Simulation summary

crystal	space group	system	method	remark	result
ZrTiN2I2	Pmm2	uniaxial strain ∥ [100]: -2.4%, transverse dimensions constant	PBE+D3(BJ)	-	mean nearest-neighbour distance 2.322 Å; minimum first-shell distance around I 2.805 Å; d_max from I to its first coordination shell 3.176 Å
Cd7SeSTe5	Cm	cell parameters taken from Hg7SeSTe5	r²SCAN	-	mean nearest-neighbour distance 2.733 Å; average Cd-site bond length (4 nearest neighbors) 2.788 Å
WTi	P21/m	on the lattice of WMo	GGA-PBEsol	-	mean nearest-neighbour distance 2.691 Å; average Ti-site bond length (8 nearest neighbors) 2.733 Å
GeSi2O6	C222	+3% biaxial strain parallel to (001), zero out-of-plane strain	GGA-PBEsol	-	mean nearest-neighbour distance 1.652 Å; minimum first-shell distance around O 1.639 Å; d_max from O to its first coordination shell 1.753 Å
Fe5Si3	P63/mcm	+2% biaxial strain parallel to (0001), zero out-of-plane strain	GGA-PBE	-	mean nearest-neighbour distance 2.351 Å; minimum first-shell distance around Fe 2.340 Å; d_max from Fe to its first coordination shell 2.898 Å
Re3S5Se	-	2D form, cell parameters taken from W3S5Se	GGA-PBEsol	-	mean nearest-neighbour distance 2.378 Å; thickness d from the bottommost to the topmost atom 3.332 Å; average Re-site bond length (6 nearest neighbors) 2.414 Å
ordered Sn0.1Si0.9	I-4m2	cell parameters taken from GeSi9	GGA-PBE	-	mean nearest-neighbour distance 2.362 Å; average Sn-site bond length (4 nearest neighbors) 2.520 Å
HfSTe	-	2D form	GGA-PBE	-	mean nearest-neighbour distance 2.669 Å; thickness d from the bottommost to the topmost atom 3.201 Å; a 3.803 Å; average Hf-site bond length (6 nearest neighbors) 2.728 Å
Fe3PbSn	R-3m	under +3.6% shear between [0001] and [1-100]	GGA-PBE	-	mean nearest-neighbour distance 2.604 Å; minimum first-shell distance around Fe 2.510 Å; d_max from Fe to its first coordination shell 2.911 Å
monoclinic HfO2	-	+2% biaxial strain parallel to (001), zero out-of-plane strain	GGA-PBE	-	mean nearest-neighbour distance 2.115 Å; minimum first-shell distance around O 2.082 Å; d_max from O to its first coordination shell 2.332 Å
cubic RbMnF3	-	+2.4% biaxial strain parallel to (001), zero out-of-plane strain	r²SCAN	-	mean nearest-neighbour distance 2.315 Å; minimum first-shell distance around Rb 3.024 Å; d_max from Rb to its first coordination shell 3.060 Å
Mn6InGaC2	P4/mmm	+3% biaxial strain parallel to (001), zero out-of-plane strain	GGA-PBE	-	mean nearest-neighbour distance 2.130 Å; minimum first-shell distance around Mn 1.953 Å; d_max from Mn to its first coordination shell 1.996 Å
In4PAs3	Pmm2	+3.6% biaxial strain in the (001) plane, other dimensions held	GGA-PBE	-	mean nearest-neighbour distance 2.697 Å; minimum first-shell distance around P 2.656 Å; d_max from P to its first coordination shell 2.679 Å
B2 CsCl	-	+1.5% biaxial strain parallel to (111), zero out-of-plane strain	GGA-PBEsol	-	mean nearest-neighbour distance 3.526 Å; minimum first-shell distance around Cs 3.526 Å; d_max from Cs to its first coordination shell 3.573 Å
MnGa4	Im-3m	+2.4% biaxial strain in the (001) plane, other dimensions held	GGA-PBEsol	-	mean nearest-neighbour distance 2.435 Å; minimum first-shell distance around Mn 2.435 Å; d_max from Mn to its first coordination shell 2.435 Å
HfZrS2Se2	-	2D form, +1% equibiaxial in-plane strain	GGA-PBE	-	mean nearest-neighbour distance 2.619 Å; thickness d from the bottommost to the topmost atom 3.214 Å; minimum first-shell distance around Hf 2.577 Å; d_max from Hf to its first coordination shell 2.700 Å
Mg4ZrTiO8	C2/m	+4.5% uniaxial strain along [001], other dimensions held	GGA-PBEsol	-	mean nearest-neighbour distance 2.014 Å; minimum first-shell distance around O 1.942 Å; d_max from O to its first coordination shell 2.143 Å
Ti2CoNiGe2	Pmn21	+2.4% biaxial strain parallel to (001), zero out-of-plane strain	GGA-PBE	-	mean nearest-neighbour distance 2.488 Å; minimum first-shell distance around Co 2.397 Å; d_max from Co to its first coordination shell 2.438 Å
LaYF6	P2/m	-	GGA-PBE	doubtful	mean nearest-neighbour distance 2.311 Å; lattice parameter b 4.107 Å; length of lattice vector c 7.106 Å; average Y-site bond length (8 nearest neighbors) 2.341 Å
Nb3MoS7Se	P3m1	+1.5% biaxial strain in the (0001) plane, other dimensions held	PBE+D3(BJ)	-	mean nearest-neighbour distance 2.470 Å; minimum first-shell distance around Se 2.553 Å; d_max from Se to its first coordination shell 2.553 Å
ordered Hf0.25Zr0.75O2	I-42m	-3.6% biaxial strain parallel to (001), zero out-of-plane strain	GGA-PBE	-	mean nearest-neighbour distance 2.038 Å; minimum first-shell distance around Hf 2.030 Å; d_max from Hf to its first coordination shell 2.030 Å
BiSb3Te6	-	2D form, +0.5% equibiaxial in-plane strain	GGA-PBEsol	-	mean nearest-neighbour distance 3.006 Å; thickness d from the bottommost to the topmost atom 7.363 Å; minimum first-shell distance around Sb 2.939 Å; d_max from Sb to its first coordination shell 3.188 Å
AlB4N3As2	Cm	on the lattice of AlB4N3P2	GGA-PBEsol	-	mean nearest-neighbour distance 1.656 Å; average As-site bond length (2 nearest neighbors) 1.965 Å
Y6InGaN8	C2/m	uniaxial strain ∥ [010]: +1.6%, transverse dimensions constant	DFT-LDA	-	mean nearest-neighbour distance 2.339 Å; minimum first-shell distance around In 2.311 Å; d_max from In to its first coordination shell 2.360 Å
rock-salt SnAs	-	under +2.4% shear between [110] and [001]	GGA-PBEsol	-	mean nearest-neighbour distance 2.859 Å; minimum first-shell distance around As 2.859 Å; d_max from As to its first coordination shell 2.859 Å
Bi2Se2Te	-	sheet, +1.6% biaxial strain in its plane	DFT-LDA	-	mean nearest-neighbour distance 2.923 Å; thickness d from the bottommost to the topmost atom 7.087 Å; minimum first-shell distance around Se 2.852 Å; d_max from Se to its first coordination shell 2.852 Å
Nb2WMoS6Se2	-	2D form, +1.5% equibiaxial in-plane strain	GGA-PBEsol	-	mean nearest-neighbour distance 2.439 Å; thickness d from the bottommost to the topmost atom 3.231 Å; minimum first-shell distance around S 2.406 Å; d_max from S to its first coordination shell 2.468 Å
ordered Sn0.5Si0.5O2	Pnc2	under +1.12% shear between [001] and [010]	GGA-PBE	-	mean nearest-neighbour distance 1.770 Å; minimum first-shell distance around Sn 2.036 Å; d_max from Sn to its first coordination shell 2.137 Å
NaAgB2C2	P-3m1	cell parameters taken from CuAgB2C2	rev-vdW-DF2	-	mean nearest-neighbour distance 1.955 Å; average Na-site bond length (18 nearest neighbors) 2.703 Å
MgSn2ZnO4	P3m1	cell parameters taken from MgCd2ZnO4	GGA-PBEsol	-	mean nearest-neighbour distance 2.018 Å; average Sn-site bond length (4 nearest neighbors) 2.257 Å
ordered In0.5Ga1.5O3	Cm	+4.5% biaxial strain parallel to (001), zero out-of-plane strain	GGA-PBE	-	mean nearest-neighbour distance 1.944 Å; minimum first-shell distance around Ga 1.858 Å; d_max from Ga to its first coordination shell 2.287 Å
Ga2SeS	P-6m2	-	PBE+D3(BJ)	-	mean nearest-neighbour distance 2.406 Å; a 3.679 Å; length of lattice vector c 15.67 Å; average Ga-site bond length (4 nearest neighbors) 2.418 Å